DFT results

## Bi3SrBa6F8 [P4/mmm]
DFT (PBEsol) results
crystal density: 6.19 g/cm^3
formation energy with respect to competing phases: 22 meV atom⁻¹
DOS at E_F: 0.15 per eV per atom

## GaS2 [R3m]
rev-vdW-DF2 results
remark: the magnetic order is undecided
net spin moment: 0.13 μB per atom

## ZrTiN2 [R-3m]
r2SCAN meta-GGA results
elastic shear modulus: 168 GPa
modulus of elasticity in tension: 418 GPa

## HoTa3O6 [P6322]
HSE06 hybrid DFT results
remark: 4f levels left out
calculated energy band gap: 2.32 eV